Simulation summary

beta-silicon carbide, lithium atom occupying a carbon lattice site (Li_C), defect charge +3, off-center Li resembling an interstitial next to a vacancy, scattering by free carriers excluded, 1e20 defects per cm³ by PBEsol (partly with r²SCAN force constants) + T-matrix and Boltzmann transport (remark: the same calculation in r2SCAN missed its lab check on dopants that give free carriers; the defect's scattering is probably a little low; from a small supercell, whose images affect the defect strongly) => ⟨τ_ph-def⁻¹⟩ at 2 THz 0.56 ns⁻¹, ⟨τ_ph-def⁻¹⟩ at 3 THz 4.4 ns⁻¹, ⟨τ_ph-def⁻¹⟩ at 4 THz 33 ns⁻¹, ⟨τ_ph-def⁻¹⟩ at 6 THz 220 ns⁻¹, ⟨τ_ph-def⁻¹⟩ at 8 THz 140 ns⁻¹, ⟨τ_ph-def⁻¹⟩ at 12 THz 120 ns⁻¹
indium gallium zinc oxide (ZnInGaO₄) (R3m), gold atom occupying an indium lattice site (Au_In), ordered model, q = +2, n_def = 1×10²⁰ cm⁻³, without phonon-carrier scattering by HSE06 (partly with r²SCAN force constants) + T-matrix and Boltzmann transport (remark: the same calculation in r2SCAN missed its lab check on dopants that give free carriers; the defect's scattering is probably a little low; the change in the bonds probably reaches beyond the atoms calculated; the real, disordered material conducts heat much less well) => ⟨τ_ph-def⁻¹⟩ at 0.5 THz 0.029 ns⁻¹, ⟨τ_ph-def⁻¹⟩ at 1 THz 0.42 ns⁻¹, ⟨τ_ph-def⁻¹⟩ at 1.5 THz 2.3 ns⁻¹, ⟨τ_ph-def⁻¹⟩ at 2 THz 10 ns⁻¹, ⟨τ_ph-def⁻¹⟩ at 3 THz 61 ns⁻¹, ⟨τ_ph-def⁻¹⟩ at 4 THz 85 ns⁻¹
B1 magnesium oxide, lanthanum atom occupying a magnesium lattice site (La_Mg), q = +1, n_def = 1 × 10²⁰ cm⁻³, no scattering by free carriers by PBEsol (partly with r²SCAN force constants) + T-matrix and Boltzmann transport (remark: the same calculation in r2SCAN missed its lab check on dopants that give free carriers; the defect's scattering is probably a little low) => ⟨τ_ph-def⁻¹⟩ at 2 THz 3.7 ns⁻¹, ⟨τ_ph-def⁻¹⟩ at 3 THz 71 ns⁻¹, ⟨τ_ph-def⁻¹⟩ at 4 THz 370 ns⁻¹, ⟨τ_ph-def⁻¹⟩ at 6 THz 91 ns⁻¹, ⟨τ_ph-def⁻¹⟩ at 8 THz 150 ns⁻¹, ⟨τ_ph-def⁻¹⟩ at 12 THz 250 ns⁻¹
zinc-blende gallium arsenide, arsenic monovacancy (V_As), q = +1, n_def = 1 × 10²⁰ cm⁻³, no scattering by free carriers by r²SCAN + T-matrix and Boltzmann transport (remark: this method missed its lab check on dopants that give free carriers; the defect's scattering is probably a little low; a lower structure may have been missed; this charge state may not be the stable one) => ⟨τ_ph-def⁻¹⟩ at 0.5 THz 0.18 ns⁻¹, ⟨τ_ph-def⁻¹⟩ at 1 THz 4.4 ns⁻¹, ⟨τ_ph-def⁻¹⟩ at 1.5 THz 99 ns⁻¹, ⟨τ_ph-def⁻¹⟩ at 2 THz 83 ns⁻¹, ⟨τ_ph-def⁻¹⟩ at 3 THz 88 ns⁻¹, ⟨τ_ph-def⁻¹⟩ at 4 THz 89 ns⁻¹
beta-gallium(III) oxide (C2/m), niobium atom occupying a gallium lattice site (Nb_Ga), octahedral Ga position, defect charge +2, N_defect = 1 x 10^20 cm^-3, carrier scattering of phonons omitted by r²SCAN + T-matrix and Boltzmann transport (remark: this method missed its lab check on dopants that give free carriers; the defect's scattering is probably a little low) => ⟨τ_ph-def⁻¹⟩ at 1.5 THz 3.6 ns⁻¹, ⟨τ_ph-def⁻¹⟩ at 2 THz 20 ns⁻¹, ⟨τ_ph-def⁻¹⟩ at 3 THz 120 ns⁻¹, ⟨τ_ph-def⁻¹⟩ at 4 THz 93 ns⁻¹, ⟨τ_ph-def⁻¹⟩ at 6 THz 78 ns⁻¹
cubic diamond (carbon), sodium on a lattice site (Na_C), charge state +1, 2 unpaired electrons, free-carrier scattering neglected, defect concentration 1 × 10²⁰ cm⁻³ by PBEsol (partly with r²SCAN force constants) + T-matrix and Boltzmann transport (remark: the same calculation in r2SCAN missed its lab check on dopants that give free carriers; leaves out scattering by the defect's spin or reorientation; rough, as its spin state depends on the k-points; sensitive to a small gap between the defect's levels) => ⟨τ_ph-def⁻¹⟩ at 4 THz 6.3 ns⁻¹, ⟨τ_ph-def⁻¹⟩ at 6 THz 540 ns⁻¹, ⟨τ_ph-def⁻¹⟩ at 8 THz 33 ns⁻¹, ⟨τ_ph-def⁻¹⟩ at 12 THz 58 ns⁻¹, ⟨τ_ph-def⁻¹⟩ at 16 THz 150 ns⁻¹, ⟨τ_ph-def⁻¹⟩ at 24 THz 130 ns⁻¹
wurtzite aluminum nitride, tungsten atom occupying an aluminum lattice site (W_Al), charge state +1, 2 unpaired electrons, free-carrier scattering neglected, defect concentration 1 × 10²⁰ cm⁻³ by r²SCAN + T-matrix and Boltzmann transport (remark: this method missed its lab check on dopants that give free carriers; the defect's scattering is probably a little low; leaves out scattering by the defect's spin or reorientation) => ⟨τ_ph-def⁻¹⟩ at 2 THz 67 ns⁻¹, ⟨τ_ph-def⁻¹⟩ at 3 THz 180 ns⁻¹, ⟨τ_ph-def⁻¹⟩ at 4 THz 300 ns⁻¹, ⟨τ_ph-def⁻¹⟩ at 6 THz 82 ns⁻¹, ⟨τ_ph-def⁻¹⟩ at 8 THz 88 ns⁻¹, ⟨τ_ph-def⁻¹⟩ at 12 THz 90 ns⁻¹
BN (F-43m), Sb on B's site, charge +2, no free-carrier scattering, 1e20 defects/cm³ by PBEsol (partly with r²SCAN force constants) + T-matrix and Boltzmann transport (remark: the same calculation in r2SCAN missed its lab check on dopants that give free carriers; the defect's scattering is probably a little low; from a small supercell, whose images affect the defect strongly) => ⟨τ_ph-def⁻¹⟩ at 3 THz 4.3 ns⁻¹, ⟨τ_ph-def⁻¹⟩ at 4 THz 34 ns⁻¹, ⟨τ_ph-def⁻¹⟩ at 6 THz 650 ns⁻¹, ⟨τ_ph-def⁻¹⟩ at 8 THz 97 ns⁻¹, ⟨τ_ph-def⁻¹⟩ at 12 THz 74 ns⁻¹, ⟨τ_ph-def⁻¹⟩ at 16 THz 100 ns⁻¹